Computed values

crystal; space group; method; mean electron effective mass [electron masses]
TaTl2Cl6; C2/m; r²SCAN+rVV10; 2.70
LiCl5; Cm; r²SCAN+rVV10; 1.30
ordered Ge0.125Si0.875O2; P3121; DFT-r2SCAN; 0.58
AgAlP2O7; P21/c; DFT-r2SCAN; 0.56
silver tetrafluoroaurate; I4/mcm; DFT-r2SCAN; 1.90
CuAsO4; I-4; DFT-r2SCAN; 11.00
SrSn3Cl8; Pm-3m; r²SCAN+rVV10; 0.46
B2 potassium fluoride; -; DFT-r2SCAN; 0.51
AlInCs2Se4; C2; r²SCAN+rVV10; 0.37
Nd2Xe5F46As6; C2/m; r²SCAN+rVV10; 15.00
ErRbSeS; R3m; r²SCAN+rVV10; 0.51
PuLi3S4; P2/c; DFT-r2SCAN; 6.90
BeSrAsF; P4/nmm; DFT-r2SCAN; 0.48
TlAgF5; Immm; DFT-r2SCAN; 2.00
ReCa3Na3O8; R-3m; DFT-r2SCAN; 4.10
YVO8Se2; Aem2; DFT-r2SCAN; 2.90
stannite copper zinc germanium selenide; -; HSE06+SOC; 0.11
C22H40N14S4; P-1; r²SCAN+rVV10; 15.00
UCs2Cl5F; Cm; r²SCAN+U; 21.00
Mn2VO4; Cm; r²SCAN+U; 2.30
LiAlSe2O8; C2/m; DFT-r2SCAN; 0.61
ZnAl2S4; I-42m; DFT-r2SCAN; 0.47
ordered Sc2Se0.5S2.5; C2/m; DFT-r2SCAN; 0.45
Bi2CmO4Cl; P4/mmm; DFT-r2SCAN; 0.30
Ba2CoSbO6; I4/mmm; r²SCAN+U; 8.60
Na2ZnGeSe4; I-4; r²SCAN+rVV10; 0.29
C20H18Br2O4; P-1; r²SCAN+rVV10; 1.40
C10H12O4S; P21; r²SCAN+rVV10; 5.20
Ba2PbTe3; Immm; r²SCAN+rVV10; 0.21
Sr2OBr2; Ibam; r²SCAN+rVV10; 0.37
WCrK2N4; P1; DFT-r2SCAN; 0.99
GdLi3P2; P-3m1; DFT-r2SCAN; 0.37